DFT results

| Compound | Space group | Case | measured | Method | Result |
|---|---|---|---|---|---|
| YS (yttrium monosulfide) | Fm-3m | at the lattice parameters of ScS | unstrained YS (NaCl type, Fm-3m): Poisson's ratio = 0.284 (polycrystal) | optB88-vdW | single-crystal elastic constant C44 24.64 GPa; polycrystalline Poisson's ratio ν (Hill average) 0.336 |
| MgSnN2 | P3m1 | - | - | DFT-PBEsol | single-crystal elastic constant C44 47.98 GPa; polycrystalline Poisson's ratio ν (Hill average) 0.298; speed of sound (longitudinal, polycrystalline) 6.267 km/s; transverse elastic wave velocity in the polycrystal 3.363 km/s; Debye temperature from elastic constants 463.9 K |
| Cs3Ta2NbO9 | P-3m1 | - | - | SevenNet-l3i5 (machine-learned potential) | single-crystal elastic constant C44 116.6 GPa |
| ordered In0.5Al0.5P | P3m1 | - | - | PET-OMat-S (machine-learned potential) | single-crystal elastic constant C44 32.83 GPa; polycrystalline Poisson's ratio ν (Hill average) 0.267; empirically estimated Vickers hardness 5.733 GPa; speed of sound (longitudinal, polycrystalline) 5.762 km/s; transverse elastic wave velocity in the polycrystal 3.248 km/s; Debye temperature from elastic constants 375.6 K |